DFT results

1. BaTm2O4 (barium thulium oxide) in Cmcm, calcium substituting for thulium: r²SCAN, against HSE06's band edges (remark: 4f levels left out) deepest defect level measured from the nearest band edge 1.08 eV, dopant acceptor ionization energy EA − EV 1.08 eV
2. ordered Mg0.75Hg0.25S in P-43m, interstitial boron: r²SCAN, against HSE06's band edges deepest defect level measured from the nearest band edge 1.16 eV
3. ordered Zr0.75Ti0.25O2 in I-42m, interstitial zinc: r²SCAN, against HSE06's band edges deepest defect level measured from the nearest band edge 1.08 eV
4. Lu2Mo4O15 in P21/c, interstitial Al: r²SCAN, against HSE06's band edges deepest defect level measured from the nearest band edge 1.60 eV
5. Y3AlO6 (yttrium aluminum oxide) in Cmc2_1, interstitial magnesium: r²SCAN, against HSE06's band edges deepest defect level measured from the nearest band edge 1.51 eV
6. BeCdSi2As4 in I-4, germanium substituting for arsenic: r²SCAN, against HSE06's band edges deepest defect level measured from the nearest band edge 0.60 eV, Ge acceptor binding energy measured from the VBM 0.60 eV
7. cubic perovskite strontium titanate, interstitial nickel: r²SCAN, against HSE06's band edges deepest defect level measured from the nearest band edge 0.89 eV
8. Al2CO in R-3m, Be on Al's site: a hydrogen-like model (on r²SCAN's band mass) (remark: a hydrogen-like estimate) deepest defect level measured from the nearest band edge 0.07 eV, Be acceptor binding energy measured from the VBM 0.07 eV
9. ordered Mg0.5Zn0.5SnAs2 in I-4, germanium substituting for arsenic: r²SCAN+rVV10, against HSE06's band edges deepest defect level measured from the nearest band edge 0.30 eV, acceptor charge transition level referenced to the VBM 0.30 eV, classical energy barrier to non-radiative capture at the defect 0.65 eV, acceptor-related photoluminescence band maximum ħω_max 0.56 eV
10. BaIn2Se4 (barium indium selenide) in Fddd, arsenic substituting for selenium: r²SCAN+rVV10, against HSE06's band edges deepest defect level measured from the nearest band edge 1.13 eV, donor transition level below the conduction band minimum 1.93 eV, dopant acceptor ionization energy EA − EV 1.13 eV
11. ordered In0.75Ga1.25O3 in Ia-3d, interstitial arsenic: r²SCAN, against HSE06's band edges deepest defect level measured from the nearest band edge 1.63 eV
12. beryllium diphosphide in C2/c, silicon substituting for phosphorus: r²SCAN, against HSE06's band edges deepest defect level measured from the nearest band edge 0.70 eV
13. AgCu3In4Te8 (silver copper indium telluride) in P1, interstitial hydrogen: r²SCAN+rVV10, against HSE06's band edges deepest defect level measured from the nearest band edge 0.42 eV, donor transition level below the conduction band minimum 0.42 eV, acceptor charge transition level referenced to the VBM 0.58 eV, H⁺ interstitial formation energy at the valence band edge 1.40 eV
14. C6H4B2O4 in Pbca, nitrogen substituting for oxygen: r²SCAN+rVV10, against HSE06's band edges deepest defect level measured from the nearest band edge 1.66 eV, acceptor charge transition level referenced to the VBM 1.66 eV, classical energy barrier to non-radiative capture at the defect 2.53 eV, acceptor-related photoluminescence band maximum ħω_max 2.51 eV
15. ordered InAs0.25P0.75 in P-43m, interstitial hydrogen: r²SCAN+rVV10, against HSE06's band edges deepest defect level measured from the nearest band edge 0.10 eV, donor transition level below the conduction band minimum 0.10 eV, acceptor charge transition level referenced to the VBM 1.04 eV, H⁺ interstitial formation energy at the valence band edge 0.90 eV
16. AuAsO4 in C2/c, Ge on As's site: r²SCAN, against HSE06's band edges deepest defect level measured from the nearest band edge 1.45 eV, dopant acceptor ionization energy EA − EV 1.45 eV
17. Sc2In4O9 (scandium indium oxide) in P-3c1, interstitial copper: r²SCAN, against HSE06's band edges deepest defect level measured from the nearest band edge 1.71 eV
18. ordered Mg0.2Cd0.8Se in I-4, interstitial hydrogen: r²SCAN+rVV10, against HSE06's band edges deepest defect level measured from the nearest band edge 0.30 eV, donor transition level below the conduction band minimum 0.30 eV, acceptor charge transition level referenced to the VBM 1.64 eV, H⁺ interstitial formation energy at the valence band edge 0.51 eV
19. brookite TiO2 in Pbca, interstitial Cu: r²SCAN, against HSE06's band edges deepest defect level measured from the nearest band edge 1.43 eV
20. K2Pb3I8 (potassium lead iodide) in C2/m, thallium substituting for lead: r²SCAN+rVV10, against HSE06's band edges deepest defect level measured from the nearest band edge 1.25 eV, dopant acceptor ionization energy EA − EV 1.25 eV
21. ordered Mg0.8Cd0.2Te in P3m1, indium substituting for magnesium: r²SCAN+rVV10, against HSE06's band edges deepest defect level measured from the nearest band edge 0.89 eV, indium donor binding energy 0.89 eV
22. Ag2HgSiSe4 in I-42m, interstitial H: r²SCAN+rVV10, against HSE06's band edges deepest defect level measured from the nearest band edge 0.02 eV, donor transition level below the conduction band minimum 0.02 eV, acceptor charge transition level referenced to the VBM 0.91 eV, H⁺ interstitial formation energy at the valence band edge 0.64 eV
23. AgCuIn2Te2Se2 in C2, interstitial H: r²SCAN+rVV10, against HSE06's band edges deepest defect level measured from the nearest band edge 0.08 eV, donor transition level below the conduction band minimum 0.08 eV, acceptor charge transition level referenced to the VBM 0.70 eV, H⁺ interstitial formation energy at the valence band edge 1.12 eV
24. ordered CuInSe0.5S1.5 in C2, cadmium substituting for indium: a hydrogen-like model (on r²SCAN's band mass) (remark: a hydrogen-like estimate) deepest defect level measured from the nearest band edge 0.05 eV, dopant acceptor ionization energy EA − EV 0.05 eV